When NaSc2BiO6 in R3 (under 8 GPa) is calculated with HSE, the change in volume is -5.456 %.
When ScInN2 in I41/amd (at 5 GPa) is calculated with r²SCAN, the change in volume is -2.373 %.